Calculated properties

* wz-AlN:B,Gd with 8.33% B and 8.33% Gd as percentages of all cation sites, σ = 0, Al40B4Gd4N48 SQS (one configuration), homogeneous P reversal, wurtzite → h-BN-like → inverted wurtzite: r2SCAN+rVV10 ½ΔP on switching, c-axis component 131.0 μC/cm2, mean anion displacement between the two polarization states, relative to the cations 1.170 Å, effective charge per anion over the polarisation reversal path -2.96 e
* AlH2F* → AlH2* + F* over the clean Al-terminated D023-ZrAl3(110) surface: rev-vdW-DF2 breaking Al-F bond distance at the TS 3.18 Å, magnitude of the imaginary vibrational wavenumber at the saddle point, slab kept rigid 73 cm-1, net atomic Bader charges summed over the adsorbate in the transition state -1.47 e, zero-point energy correction to the forward activation energy -0.02 eV
* reaction Pt(CH3)2(cod)(g) + 6 H2(g) → Pt(s) + 5/2 C2H4(g) + 5 CH4(g), cod: 1,5-cyclooctadiene: ωB97M-V with measured sublimation enthalpies (remark: this method missed its lab check) ΔH_298K for the reaction -4.40 eV
* gas-phase proton-transfer reaction SiH2Cl2 + H2 → SiH3Cl + HCl: transition-state theory with Eckart tunneling on PW6B95-D3(BJ)//ωB97X-D3(BJ) (remark: the same calculation in ωB97M-V missed its lab check on rates) log₁₀ of the second-order rate constant (cm³ molecule⁻¹ s⁻¹) in the infinite-pressure limit at 100 °C -41.6, log₁₀ of the second-order rate constant (cm³ molecule⁻¹ s⁻¹) in the infinite-pressure limit at 200 °C -35.3, log₁₀ of the second-order rate constant (cm³ molecule⁻¹ s⁻¹) in the infinite-pressure limit at 300 °C -31.2, log₁₀ of the second-order rate constant (cm³ molecule⁻¹ s⁻¹) in the infinite-pressure limit at 400 °C -28.2
* a bilayer of PtSSe (S-Pt-Se from the bottom) on PtSe2 in AbC AbC stacking, sites lettered from the bottom, anions in capitals, strained to a common lattice: HSE06 on r2SCAN+rVV10 geometries (remark: not checked against measurements) valence band edge vs. the vacuum level above the top surface (at 0.21 of the way along Γ→K) -5.086 eV, layer-projected weight of the valence band maximum (VBM) on layer 1 from the bottom 62 %, layer-projected weight of the valence band maximum (VBM) on layer 2 from the bottom 38 %, conduction-band minimum E_CBM at fractional position 0.52 along Γ→M, with the vacuum level above set to zero -4.046 eV, CBM weight on layer 1 from the bottom 27 %, CBM weight on layer 2 from the bottom 73 %
* amorphous Ga-Zn oxide (Ga:Zn = 1:1), O atom (bonded to 1 Ga and 2 Zn; 3.13 Å from the defect) at interstitial H (charge -1; as a hydroxyl; nearest metals Ga at 2.3 Å, Zn at 2.4 Å, Zn at 2.6 Å, Zn at 2.7 Å and Zn at 2.9 Å): HSE06 on r2SCAN geometries (remark: such values missed their lab check; a learned potential made the glass; metals trap two of the electrons) electric quadrupole coupling constant C_Q of the O-17 nucleus 5.60 MHz
* gaseous P(O)H2, name: dihydridooxophosphorus: G0W0@ωB97X-D3(BJ)//ωB97X-D3(BJ) (remark: not checked against measurements) binding energy of the occupied level numbered 1 from the HOMO, degenerate sets counted once 9.9 eV, binding energy of the occupied level numbered 2 from the HOMO, degenerate sets counted once 11.5 eV, binding energy of the occupied level numbered 3 from the HOMO, degenerate sets counted once 11.9 eV, binding energy of the occupied level numbered 4 from the HOMO, degenerate sets counted once 12.4 eV, binding energy of the occupied level numbered 5 from the HOMO, degenerate sets counted once 13.8 eV, binding energy of the occupied level numbered 6 from the HOMO, degenerate sets counted once 14.3 eV
* hafnium silicate (I41/amd), complex formed by a Si antisite on the Hf site and B on the Si site, charge 0, spin 1/2, about C1 symmetry, nucleus: O with 2 Si at 1.67 to 1.86 Å and 1 Hf at 2.24 Å, 2.48 Å from the atom with the most spin: DD-PBE0 on HSE06 geometries (remark: a lower, rearranged state exists) ¹⁷O A_iso -12.8 MHz, anisotropic ¹⁷O hyperfine coupling constant b (A∥ = a + 2b) -6.64 MHz, electric quadrupole interaction constant eQV_zz/h of O-17 4.47 MHz, local spin population from Voronoi analysis 0.035 electrons